Relaxed structures from a DFT study of Zr on Si's site at the 90° Shockley partial in Si (Fd-3m)

They can include metastable forms and reference structures, such as a clean host or a free molecule. Learned potentials proposed many of the starting structures, and made any amorphous part.

The defect in the dipole's cell (Si575Zr, charge -1, net moment 1 μB), relaxed in r2SCAN:
576
Lattice="18.8602 -18.9094 0.0129 21.0645 18.9094 -0.0214 0 0 15.3992" pbc="T T T"
Si 21.825 -15.347 0.014
Si 21.737 -12.989 0.013
Si 17.283 -12.209 0.011
Si 23.922 -12.158 0.015
Si 10.546 -9.874 0.009
Si 17.257 -9.845 0.011
Si 23.899 -9.816 0.015
Si 19.482 -9.057 0.014
Si 19.513 -6.699 0.018
Si 26.129 -6.694 0.017
Si 8.263 -5.881 0.005
Si 15.068 -5.902 0.007
Si 21.739 -5.905 0.021
Si 28.34 -5.926 0.042
Si 15.17 -3.537 0.01
Si 21.844 -3.55 0.024
Si 3.68 -2.753 0.011
Si 17.442 -2.763 0.014
Si 24.075 -2.755 0.024
Si 17.743 -0.416 0.021
Si 24.279 -0.4 0.043
Si 1.078 0.398 0.012
Si 19.977 0.397 0.011
Si 20.267 2.745 0.016
Si 26.978 2.749 0.023
Si 7.341 2.793 0.001
Si 13.749 2.889 0.022
Si 29.318 3.4 0.015
Si 22.513 3.547 0.019
Si 15.962 3.593 0.014
Si 29.354 5.807 0.007
Si 16.024 5.928 0.014
Si 22.624 5.905 0.011
Si 18.233 6.705 0.008
Si 24.865 6.686 0.013
Si 11.646 9.062 -0.002
Si 18.254 9.051 0.004
Si 24.897 9.052 0.003
Si 13.862 9.797 0.033
Si 20.46 9.849 -0.002
Si 27.133 9.833 0.008
Si 20.425 12.205 -0.011
Si 27.107 12.208 -0.005
Si 22.632 12.998 -0.011
Si 22.536 15.357 -0.019
Si 28.394 -3.579 0.07
Si 30.607 -2.858 0.147
Si 3.345 -0.395 0.07
Si 7.63 0.43 0.069
Si 26.489 0.435 0.115
Si 13.846 12.122 0.067
Si 13.353 0.607 0.269
Si 31.1 -0.596 0.601
Si 11.138 0.615 1.258
Si 33.306 -0.601 1.626
Si 11.724 -3.427 1.807
Si 10.581 2.866 1.763
Si 16.315 -16.15 1.92
Si 18.517 -15.347 1.932
Si 18.418 -12.991 1.932
Si 25.024 -12.957 1.926
Si 13.89 -12.261 1.928
Si 20.626 -12.199 1.936
Si 13.89 -9.868 1.924
Si 20.595 -9.843 1.936
Si 27.188 -9.817 1.915
Si 16.129 -9.067 1.938
Si 29.407 -9.095 1.934
Si 9.432 -9.041 1.935
Si 22.803 -9.041 1.941
Si 29.405 -6.775 1.947
Si 16.164 -6.692 1.944
Si 22.83 -6.691 1.944
Si 9.438 -6.637 1.925
Si 18.41 -5.913 1.945
Si 25.044 -5.907 1.941
Si 11.689 -5.826 1.867
Si 4.836 -3.529 1.94
Si 33.746 -2.887 1.907
Si 20.762 -2.754 1.95
Si 14.061 -2.706 1.914
Si 37.694 0.399 1.872
Si 16.977 2.742 1.943
Si 4.074 2.763 1.929
Si 23.602 2.754 1.949
Si 32.721 3.376 1.906
Si 19.201 3.541 1.944
Si 6.226 3.61 1.905
Si 12.716 3.726 1.927
Si 32.714 5.793 1.906
Si 19.306 5.896 1.934
Si 25.98 5.899 1.945
Si 12.739 6.034 1.936
Si 28.25 6.63 1.948
Si 14.96 6.72 1.942
Si 21.527 6.698 1.934
Si 8.343 6.769 1.867
Si 28.27 9.03 1.93
Si 21.561 9.058 1.926
Si 17.16 9.842 1.928
Si 23.784 9.852 1.925
Si 17.124 12.186 1.919
Si 23.759 12.216 1.917
Si 19.314 12.988 1.915
Si 25.982 13.015 1.918
Si 19.213 15.34 1.899
Si 21.397 16.146 1.904
Si 21.071 18.503 1.902
Si 31.603 -6.025 2.015
Si 18.516 -3.551 1.952
Si 25.129 -3.555 1.952
Si 27.342 -2.781 1.986
Si 7.06 -2.703 1.952
Si 14.535 -0.378 2.016
Si 20.986 -0.399 1.965
Si 27.562 -0.421 1.979
Si 4.477 0.416 1.992
Si 16.755 0.39 1.972
Si 23.219 0.413 1.958
Si 30.368 2.638 2.008
Si 25.886 3.536 1.963
Si 14.966 9.044 1.951
Si 31.582 -3.702 2.069
Si 6.791 -0.337 2.104
Si 29.781 0.331 2.282
Si 11.239 -0.343 3.466
Si 34.272 0.337 3.62
Si 9.469 3.684 3.698
Si 15.062 -13.012 3.847
Si 26.089 -9.067 3.848
Si 12.777 -9.032 3.842
Si 12.794 -6.634 3.823
Si 10.663 -2.649 3.754
Si 36.576 -0.415 3.753
Si 1.095 0.405 3.827
Si 33.986 2.701 3.801
Si 13.691 2.778 3.834
Si 36.208 3.531 3.818
Si 9.452 6.009 3.769
Si 31.608 6.636 3.841
Si 18.247 9.031 3.848
Si 27.151 9.873 3.843
Si 20.421 12.194 3.839
Si 27.149 12.262 3.838
Si 22.625 12.989 3.84
Si 22.523 15.345 3.829
Si 18.112 16.146 3.821
Si 19.644 -16.145 3.857
Si 21.83 -15.341 3.865
Si 21.733 -12.991 3.861
Si 17.286 -12.215 3.855
Si 23.925 -12.192 3.86
Si 10.549 -9.87 3.855
Si 17.261 -9.851 3.858
Si 23.889 -9.849 3.862
Si 19.486 -9.062 3.861
Si 19.519 -6.703 3.865
Si 26.092 -6.739 3.863
Si 28.306 -6.036 3.867
Si 15.055 -5.874 3.867
Si 21.742 -5.904 3.869
Si 8.326 -5.799 3.858
Si 28.327 -3.728 3.885
Si 34.82 -3.611 3.854
Si 15.13 -3.499 3.877
Si 21.844 -3.549 3.872
Si 8.314 -3.385 3.85
Si 3.658 -2.762 3.855
Si 24.067 -2.753 3.874
Si 17.422 -2.75 3.882
Si 3.329 -0.403 3.859
Si 17.707 -0.401 3.949
Si 24.279 -0.399 3.871
Si 13.436 0.421 3.908
Si 19.962 0.399 3.919
Si 26.496 0.384 3.869
Si 20.27 2.748 3.874
Si 26.982 2.713 3.899
Si 7.295 2.895 3.857
Si 15.913 3.535 3.864
Si 22.515 3.553 3.872
Si 29.355 5.829 3.903
Si 16.006 5.882 3.86
Si 22.629 5.914 3.861
Si 18.217 6.68 3.857
Si 24.87 6.708 3.862
Si 11.646 6.771 3.858
Si 11.642 9.091 3.865
Si 24.911 9.078 3.851
Si 13.865 9.803 3.876
Si 20.453 9.837 3.85
Si 13.851 12.125 3.9
Si 16.026 12.954 3.851
Si 30.469 -2.881 3.999
Si 29.32 3.429 3.958
Si 7.703 0.604 4.122
Si 29.907 -0.626 4.482
Si 9.907 0.607 5.125
Si 27.723 -0.607 5.578
Si 10.446 2.85 5.631
Si 11.714 -3.434 5.74
Si 33.45 -0.424 5.652
Si 37.698 0.396 5.681
Si 8.357 6.75 5.72
Si 19.225 15.344 5.746
Si 21.102 18.512 5.728
Si 16.3 -16.154 5.769
Si 18.507 -15.356 5.782
Si 18.413 -12.997 5.784
Si 25.022 -12.942 5.799
Si 13.941 -12.206 5.773
Si 20.622 -12.206 5.788
Si 20.588 -9.85 5.79
Si 13.916 -9.83 5.766
Si 27.196 -9.825 5.768
Si 22.796 -9.056 5.787
Si 29.402 -9.063 5.801
Si 9.432 -9.039 5.78
Si 16.151 -9.049 5.781
Si 16.182 -6.683 5.782
Si 22.818 -6.709 5.794
Si 29.402 -6.74 5.811
Si 9.437 -6.641 5.78
Si 31.612 -6.012 5.828
Si 18.426 -5.908 5.791
Si 25.029 -5.935 5.79
Si 11.684 -5.83 5.762
Si 18.537 -3.551 5.795
Si 25.092 -3.598 5.8
Si 4.82 -3.546 5.774
Si 27.302 -2.887 5.795
Si 20.786 -2.75 5.803
Si 33.713 -2.792 5.757
Si 7.03 -2.706 5.767
Si 14.021 -2.698 5.825
Si 21.066 -0.402 5.821
Si 4.312 0.409 5.814
Si 23.302 0.411 5.818
Si 16.961 2.74 5.798
Si 4.076 2.774 5.779
Si 23.605 2.76 5.799
Si 19.193 3.538 5.795
Si 25.874 3.544 5.8
Si 32.862 3.51 5.76
Si 6.234 3.632 5.801
Si 12.661 3.58 5.761
Si 12.705 5.927 5.769
Si 19.302 5.896 5.786
Si 25.976 5.909 5.789
Si 32.786 5.884 5.76
Si 14.927 6.669 5.78
Si 21.526 6.694 5.786
Si 28.226 6.693 5.788
Si 14.953 9.001 5.783
Si 21.56 9.053 5.777
Si 28.258 9.071 5.774
Si 17.153 9.808 5.771
Si 23.783 9.845 5.777
Si 17.132 12.151 5.758
Si 23.753 12.208 5.766
Si 19.314 12.986 5.761
Si 25.975 12.999 5.764
Si 21.409 16.149 5.754
Si 31.589 -3.687 5.867
Si 6.523 -0.372 5.88
Si 16.585 0.401 5.87
Si 30.638 2.685 5.854
Si 14.265 -0.338 5.959
Si 31.268 0.372 6.066
Si 9.814 -0.372 7.311
Si 34.829 -3.639 7.65
Si 10.412 -2.68 7.597
Si 36.728 -0.41 7.639
Si 26.797 0.365 7.588
Si 34.519 0.369 7.568
Si 9.465 3.675 7.591
Si 9.442 5.999 7.646
Si 19.636 -16.148 7.711
Si 21.825 -15.346 7.716
Si 15.073 -12.994 7.705
Si 21.737 -12.989 7.714
Si 17.294 -12.201 7.711
Si 23.922 -12.158 7.716
Si 10.554 -9.853 7.707
Si 17.264 -9.836 7.712
Si 23.9 -9.816 7.715
Si 19.49 -9.05 7.716
Si 12.789 -9.046 7.693
Si 26.107 -9.034 7.694
Si 12.818 -6.664 7.674
Si 19.524 -6.69 7.721
Si 26.13 -6.693 7.713
Si 8.263 -5.879 7.706
Si 15.073 -5.896 7.709
Si 21.752 -5.896 7.722
Si 28.343 -5.929 7.735
Si 28.397 -3.584 7.746
Si 8.188 -3.506 7.696
Si 15.173 -3.532 7.712
Si 21.866 -3.538 7.733
Si 3.68 -2.754 7.714
Si 17.446 -2.759 7.719
Si 24.106 -2.741 7.73
Si 17.75 -0.413 7.732
Si 24.471 -0.4 7.682
Si 1.075 0.398 7.721
Si 19.989 0.397 7.726
Si 20.271 2.746 7.721
Si 27.041 2.726 7.684
Si 34.02 2.709 7.687
Si 7.339 2.793 7.702
Si 13.746 2.89 7.723
Si 22.518 3.547 7.725
Si 29.339 3.493 7.693
Si 36.227 3.55 7.687
Si 15.958 3.596 7.717
Si 16.022 5.93 7.714
Si 22.626 5.906 7.714
Si 29.362 5.872 7.69
Si 11.646 6.742 7.691
Si 18.231 6.707 7.709
Si 24.868 6.686 7.717
Si 31.616 6.66 7.683
Si 11.644 9.067 7.7
Si 18.254 9.053 7.704
Si 24.898 9.053 7.706
Si 13.868 9.778 7.702
Si 27.132 9.838 7.708
Si 20.46 9.852 7.7
Si 13.859 12.096 7.707
Si 20.425 12.207 7.691
Si 27.106 12.212 7.696
Si 16.034 12.932 7.671
Si 22.632 13.001 7.692
Si 22.536 15.359 7.685
Si 18.118 16.135 7.667
Si 30.613 -2.871 7.826
Si 3.343 -0.395 7.775
Si 7.627 0.429 7.769
Si 13.347 0.608 7.971
Si 31.161 -0.612 8.213
Si 11.134 0.616 8.96
Si 33.326 -0.619 9.31
Si 11.723 -3.425 9.507
Si 10.579 2.868 9.464
Si 16.315 -16.148 9.631
Si 18.518 -15.345 9.637
Si 18.42 -12.988 9.635
Si 25.024 -12.956 9.626
Si 13.905 -12.24 9.628
Si 20.629 -12.195 9.637
Si 13.9 -9.852 9.625
Si 20.601 -9.838 9.638
Si 27.187 -9.817 9.615
Si 16.137 -9.057 9.639
Si 29.401 -9.086 9.641
Si 9.435 -9.037 9.637
Si 22.811 -9.033 9.642
Si 29.406 -6.761 9.648
Si 16.172 -6.684 9.645
Si 22.846 -6.68 9.646
Si 9.439 -6.634 9.626
Si 18.418 -5.906 9.646
Si 25.066 -5.892 9.642
Si 11.689 -5.823 9.568
Si 4.835 -3.531 9.643
Si 33.771 -2.907 9.587
Si 14.059 -2.704 9.614
Si 21.07 -0.398 9.644
Si 27.679 -0.379 9.63
Si 23.347 0.397 9.611
Si 37.69 0.399 9.604
Si 16.976 2.748 9.645
Si 23.634 2.746 9.638
Si 4.074 2.764 9.631
Si 32.756 3.426 9.6
Si 19.2 3.544 9.644
Si 25.923 3.499 9.637
Si 6.226 3.611 9.606
Si 12.714 3.727 9.627
Si 32.734 5.829 9.605
Si 19.305 5.899 9.635
Si 25.998 5.876 9.63
Si 12.738 6.035 9.636
Si 28.256 6.641 9.648
Si 14.956 6.727 9.639
Si 21.527 6.7 9.635
Si 8.342 6.769 9.568
Si 28.27 9.036 9.63
Si 14.962 9.053 9.643
Si 21.561 9.059 9.627
Si 17.158 9.842 9.627
Si 23.785 9.852 9.627
Si 17.122 12.185 9.617
Si 23.758 12.216 9.62
Si 19.311 12.99 9.615
Si 25.982 13.013 9.622
Si 19.21 15.341 9.603
Si 21.395 16.147 9.608
Si 21.068 18.505 9.618
Si 31.635 -6.112 9.661
Si 31.647 -3.821 9.67
Si 18.527 -3.545 9.653
Si 25.17 -3.536 9.661
Si 27.403 -2.752 9.683
Si 7.059 -2.703 9.654
Si 20.777 -2.747 9.65
Si 14.533 -0.377 9.715
Si 4.476 0.416 9.695
Si 16.75 0.395 9.673
Si 30.412 2.768 9.656
Si 6.79 -0.337 9.805
Si 30.02 0.472 9.864
Si 11.237 -0.343 11.167
Si 34.193 0.312 11.36
Si 9.469 3.685 11.399
Si 12.777 -9.03 11.543
Si 26.103 -9.049 11.549
Si 12.795 -6.633 11.524
Si 10.662 -2.649 11.455
Si 36.526 -0.419 11.468
Si 1.096 0.406 11.536
Si 33.962 2.687 11.51
Si 13.69 2.779 11.533
Si 36.189 3.522 11.522
Si 9.451 6.009 11.469
Si 31.608 6.639 11.543
Si 24.88 6.691 11.55
Si 18.243 9.035 11.55
Si 24.915 9.066 11.546
Si 27.155 9.864 11.55
Si 20.415 12.195 11.542
Si 27.15 12.255 11.541
Si 22.622 12.989 11.541
Si 22.518 15.345 11.532
Si 18.1 16.147 11.523
Si 19.644 -16.143 11.561
Si 21.831 -15.337 11.567
Si 15.055 -13.019 11.55
Si 21.737 -12.985 11.562
Si 17.28 -12.218 11.558
Si 23.93 -12.183 11.561
Si 10.551 -9.869 11.557
Si 17.26 -9.853 11.559
Si 23.9 -9.835 11.563
Si 19.486 -9.062 11.562
Si 19.523 -6.703 11.564
Si 26.115 -6.712 11.568
Si 28.334 -5.991 11.587
Si 15.055 -5.873 11.566
Si 21.748 -5.902 11.568
Si 8.326 -5.802 11.56
Si 28.418 -3.666 11.611
Si 34.812 -3.618 11.561
Si 15.131 -3.498 11.575
Si 21.855 -3.548 11.571
Si 8.314 -3.387 11.551
Si 30.715 -3.018 11.62
Si 3.655 -2.763 11.558
Si 24.084 -2.754 11.573
Si 17.422 -2.748 11.576
Si 3.33 -0.403 11.564
Si 17.725 -0.401 11.632
Si 24.348 -0.41 11.566
Si 13.434 0.422 11.607
Si 19.991 0.396 11.587
Si 26.583 0.378 11.607
Si 20.28 2.746 11.565
Si 27.014 2.716 11.595
Si 7.295 2.895 11.557
Si 15.91 3.544 11.564
Si 22.528 3.545 11.557
Si 29.36 5.829 11.6
Si 16.001 5.895 11.563
Si 22.636 5.907 11.554
Si 18.215 6.684 11.557
Si 11.645 6.772 11.558
Si 11.642 9.093 11.566
Si 13.866 9.801 11.578
Si 20.45 9.839 11.551
Si 13.852 12.12 11.603
Si 16.024 12.95 11.551
Si 29.342 3.433 11.655
Si 7.705 0.605 11.821
Zr 29.226 -0.929 11.886
Si 9.909 0.607 12.825
Si 10.448 2.851 13.33
Si 11.714 -3.436 13.44
Si 33.256 -0.453 13.366
Si 37.674 0.389 13.382
Si 8.357 6.75 13.419
Si 21.087 18.511 13.428
Si 16.288 -16.159 13.47
Si 18.498 -15.358 13.482
Si 18.41 -12.999 13.485
Si 25.023 -12.941 13.499
Si 13.92 -12.226 13.475
Si 20.62 -12.206 13.488
Si 13.906 -9.846 13.465
Si 20.59 -9.849 13.489
Si 27.196 -9.826 13.469
Si 16.142 -9.058 13.48
Si 29.4 -9.063 13.5
Si 9.432 -9.046 13.483
Si 22.799 -9.05 13.487
Si 16.177 -6.69 13.48
Si 22.824 -6.701 13.495
Si 29.408 -6.738 13.527
Si 9.437 -6.646 13.481
Si 18.421 -5.913 13.487
Si 25.039 -5.922 13.494
Si 11.683 -5.833 13.462
Si 18.532 -3.555 13.488
Si 25.121 -3.582 13.494
Si 4.82 -3.548 13.473
Si 20.778 -2.752 13.493
Si 27.323 -2.798 13.541
Si 33.705 -2.792 13.465
Si 7.03 -2.707 13.467
Si 14.021 -2.699 13.523
Si 21.061 -0.404 13.499
Si 4.318 0.41 13.513
Si 23.291 0.411 13.488
Si 30.593 2.576 13.548
Si 16.964 2.741 13.491
Si 4.079 2.775 13.478
Si 23.605 2.758 13.492
Si 19.197 3.536 13.486
Si 25.873 3.538 13.492
Si 32.808 3.463 13.465
Si 6.235 3.633 13.5
Si 12.663 3.58 13.46
Si 32.762 5.848 13.461
Si 12.707 5.926 13.468
Si 19.303 5.895 13.482
Si 25.978 5.902 13.485
Si 14.923 6.682 13.488
Si 21.529 6.69 13.479
Si 28.233 6.667 13.499
Si 14.946 9.02 13.5
Si 21.561 9.05 13.473
Si 28.262 9.052 13.481
Si 17.15 9.812 13.475
Si 23.785 9.839 13.471
Si 17.123 12.154 13.465
Si 23.753 12.203 13.463
Si 19.306 12.988 13.464
Si 25.975 12.997 13.464
Si 19.211 15.345 13.451
Si 21.399 16.149 13.456
Si 31.625 -6.045 13.559
Si 31.61 -3.74 13.612
Si 6.527 -0.372 13.58
Si 16.592 0.401 13.555
Si 27.519 -0.444 13.681
Si 14.27 -0.339 13.652
Si 30.96 0.191 13.731
Si 9.816 -0.372 15.011
Si 34.446 0.344 15.226
Si 10.413 -2.68 15.296
Si 36.676 -0.414 15.327
Si 9.467 3.676 15.29
Si 9.443 5.999 15.346
Si 19.637 -16.149 15.407
Si 15.06 -13.008 15.403
Si 12.781 -9.059 15.392
Si 26.106 -9.034 15.394
Si 12.814 -6.673 15.373
Si 34.808 -3.634 15.367
Si 8.189 -3.507 15.394
Si 33.991 2.684 15.383
Si 36.202 3.536 15.386
Si 31.598 6.631 15.385
Si 11.648 6.739 15.387
Si 16.026 12.938 15.382
Si 18.102 16.135 15.374
